DFT results

compound  system  theory  remark  result
hydroxylated alpha-phase Al2O3 (0001) with 15.3 × 10¹⁴ bridging OH groups per cm²  I atom (bonded to Zr; accepting 2 H bonds from O; one of 4 alike) of intact adsorbed ZrI4, coverage 0.73 per nm²  HSE06 ΔSCF on r2SCAN+rVV10 geometries  not checked against measurements  I 3d5/2 BE shift (reference: I attached to Zr in ZrI4 vapor) -3.40 eV
clean RuAl(110)  I atom (bonded to Si, and to 2 Ru and Al of the surface; one of 2 alike) of intact adsorbed SiI4, coverage 1.00 per nm²  RPBE ΔSCF on r2SCAN+rVV10 geometries  not checked against measurements; at best metastable, as a reacted form is lower  ΔBE(I 3d5/2) vs. I bonded to Si in SiI4(g) (adsorbate-free surface work function Φ added) -1.94 eV
hydroxylated monoclinic HfO2(-111), with 2.3 terminal OH and 2.3 bridging OH per nm²  I atom (in HfI3; bonded to Hf) of reacted HfI4 (split into HfI3 (on Hf and O) and I (on Hf)), coverage 0.76 per nm²  PBEsol ΔSCF on r2SCAN+rVV10 geometries  not checked against measurements; other products may be lower  I 3d5/2 BE shift (reference: I attached to Hf in HfI4 vapor) -2.02 eV
adsorbate-free Ru (0001) facet  I atom (bonded to 3 Ru of the surface) of reacted TiI4 (split into I3Ti (on Ru) and I (on Ru)), coverage 0.99 per nm²  PBEsol ΔSCF on r2SCAN+rVV10 geometries  not checked against measurements; other products may be lower  core-level I 3d5/2 binding-energy shift (relative to I bonded to Ti in gaseous titanium tetraiodide, after adding the adsorbate-free surface's work function) -0.91 eV
a-SiO2 (4.1 OH/nm²)  I atom (in a molecule with no bond to the surface; bonded to C; accepting 2 H bonds from O) of intact adsorbed EtI, coverage 0.69 per nm²  r2SCAN ΔSCF on r2SCAN+rVV10 geometries  not checked against measurements; one small patch, and a learned potential made the glass; the surface is metastable, as it has a lower form  core-level I 3d5/2 binding-energy shift (relative to I bonded to C in gaseous EtI) -0.20 eV; initial-state part of the I 3d5/2 shift (relative to I bonded to C in gaseous EtI) 0.70 eV; final-state (screening) part of the I 3d5/2 shift (relative to I bonded to C in gaseous EtI) -0.90 eV
unpassivated silicon (100) in the p(2×2) tilted-dimer structure  I atom (in I3Ti; bonded to Ti) of reacted TiI4 (split into I3Ti (on Si) and I (on Si)), coverage 0.85 per nm²  PBEsol ΔSCF on r2SCAN+rVV10 geometries  not checked against measurements; other products may be lower; less sure, as electrons probably drifted into a level that the hole pulls down  core-level I 3d5/2 binding-energy shift (relative to I bonded to Ti in gaseous titanium tetraiodide) -1.59 eV
0.25 ML O(fcc)/Ir(111)-(2×2)  I atom (bonded to 3 Ir of the surface) of reacted HfI4 (split into HfI3 (on Ir and O) and I (on Ir)), coverage 0.98 per nm²  r2SCAN ΔSCF on r2SCAN+rVV10 geometries  not checked against measurements; other products may be lower  ΔBE(I 3d5/2) vs. I bonded to Hf in HfI4(g) (adsorbate-free surface work function Φ added) -0.84 eV; ΔBE_initial(I 3d5/2) vs. I bonded to Hf in HfI4(g), with Φ of the adsorbate-free surface added 2.10 eV; core-hole screening part of the I 3d5/2 CLS relative to I bonded to Hf in an isolated HfI4 molecule, with the pre-adsorption surface work function added to the binding energy -2.94 eV
a-InGaZnO4 (6.9 OH/nm²)  I atom (bonded to Si; accepting an H bond from O) of intact adsorbed SiH2I2, coverage 0.86 per nm²  PBEsol ΔSCF on r2SCAN+rVV10 geometries  not checked against measurements; one small patch, and a learned potential made the glass; the surface is metastable, as it has a lower form; at best metastable, as a reacted form is lower  I 3d5/2 BE shift (reference: I attached to Si in SiH2I2 vapor) -1.30 eV